Crystal	Space group	Case	Theory	Density of states within about 0.2 eV of the Fermi level [states/eV per atom]
SrRu2GeAs(100)	I4mm	6.3 Å film	HSE06	0.538
Hf2As(10-10)	P-62m	12.5 Å film	TASK	0.514